Computed values

Neutral V_Mg (site 1 of 2) in cubic Mg₇TiH₁₆ (space group Fm3̄m) (24-atom cell) was studied in HSE06 (remark: doubtful: the run may have ended in a false, metastable or unconverged electronic or spin state), where its density of states within about 0.4 eV of the Fermi level equals 0.131 states/eV per atom, its spin polarisation near the Fermi level equals 61.14 %, its net spin moment of the cell equals 0.565 μB and its largest spin moment on one atom equals 0.239 μB. Neutral V_Pt (4-fold site) in tetragonal LaPt₂AlSi (space group P4/nmm) (40-atom cell) was studied in r²SCAN+SOC, where its density of states within about 0.4 eV of the Fermi level equals 0.589 states/eV per atom.